Computed values

tricopper silicide (C2/m) | r2SCAN | real permittivity ε′ at 633 nm: -9.3 | optical dielectric constant (imaginary part, 633 nm): 19